PbTi2O6 (110) surface (C2/m) by r2SCAN+U => surface energy 0.89 J/m²
Mn4Co3 (R-3), (02-21) surface by r2SCAN => surface energy 2.49 J/m²
Mg2Au3Ga (0001) surface (P-3m1) by r2SCAN => surface energy 0.83 J/m²
CaNiIn2 (Cmcm), (010) surface, no spin by r2SCAN => surface energy 0.77 J/m²
K3Ca2SbO6 (10-1) surface (C2/m) by r2SCAN => surface energy 0.59 J/m²
monoclinic ScOF (100) surface (P21/c) by r2SCAN => surface energy 0.86 J/m²
epsilon-Zn(OH)2 (001) surface by r2SCAN+rVV10 => surface energy 0.80 J/m²
Ti10Al3Sb3 (11-22) surface (P-62m) by r2SCAN => surface energy 1.71 J/m²
YP5 (100) surface (P21/m) by r2SCAN (remark: may be polar) => surface energy 1.25 J/m²
CoAlGe (212) surface (Pnma) by r2SCAN => surface energy 1.37 J/m²
ScI3 (R-3), (11-29) surface by r2SCAN+rVV10 => surface energy 0.25 J/m²
ramsdellite TiO2 (100) surface (Pnma) by r2SCAN => surface energy 0.65 J/m² [measured: TiO2 (rutile, P42/mnm): mean surface energy = 2.2 J/m² (calorimetry)]
Cu3Al (Pmmn), (100) surface by r2SCAN => surface energy 1.52 J/m²
Ta4NiGa (102) surface (P4/mcc), spin polarisation off by r2SCAN => surface energy 2.94 J/m²
Fe2MnGa (100) surface (Immm) by r2SCAN => surface energy 1.77 J/m²
Fe6GeB2 (111) surface (C2/m) by r2SCAN => surface energy 2.16 J/m²
α-B2O3 (10-10) surface (P3121) by r2SCAN => surface energy 0.63 J/m² [measured: B2O3 (phase not stated): mean surface energy = 0.096 J/m² (solid)]
Sc6MgNi2 (101) surface (Immm), spin polarisation off by r2SCAN => surface energy 1.29 J/m²
Th3Si2 (211) surface (P4/mbm) by r2SCAN => surface energy 1.36 J/m²
Li3PaSe4 (P2/c), (110) surface by r2SCAN (remark: perhaps lowered by a distortion) => surface energy 0.39 J/m²
Sc2SeS (01-12) surface (R3m) by r2SCAN => surface energy 0.93 J/m²
GeSbSe (100) surface (C2/m) by r2SCAN+rVV10 => surface energy 0.19 J/m²
rock-salt NaCl (Fm-3m), (100) surface by r2SCAN+rVV10 => surface energy 0.27 J/m² [measured: surface energy = 0.3 J/m² (halite, single crystal, (100) face)]
GdNi2B2 (11-1) surface (C2/c) by r2SCAN => surface energy 1.73 J/m²